Simulation summary

| Crystal | Space group | Method | Net magnetic moment [μB/atom] |
|---|---|---|---|
| CuNa2AsS4 | I-4 | r2SCAN | 0.0 |
| Ba2K5Te3 | R3m | r2SCAN+rVV10 | 0.0 |
| YTe2S | Cmcm | r2SCAN+rVV10 | 0.0 |
| ordered HgSb0.5As0.5 | Pca2_1 | r2SCAN+rVV10 | 0.0 |